First-principles data

When the (01-12) surface of Co2Sn3Te3 (R-3) (ending in Te over Sn3Te2) is calculated with DFT-r2SCAN, the work function is 4.54 eV.